Computed values

## water-solvated [Te(C₆H₆O₇)(OH)₂(H₂O)] complex, distorted octahedral, singlet, ligand bound by 1 alcohol O and 2 carboxyl O, protonated at carboxyl O ×2; ligand, in any protonation state: citrate
ωB97M-V/SMD//B3LYP-D4 with no outer waters results
Wiberg bond order from Te to the ligand's alcohol O: 0.62
lowest Wiberg bond order from Te to the ligand's carboxyl O: 0.05
highest Wiberg bond order from Te to the ligand's carboxyl O: 0.32
lowest Wiberg bond order from Te to hydroxide: 0.70
highest Wiberg bond order from Te to hydroxide: 0.75
Wiberg bond order from Te to water: 0.10